{"compound": "Lu-doped wurtzite GaN with Lu on 16.7% of cation sites", "system": "(0001) layer biaxially strained by +1%, one Ga40Lu8N48 quasirandom cell, no configurational averaging", "method": "LDA", "remark": "not checked against measurements", "electromechanical coupling kt² [%]": 7.1}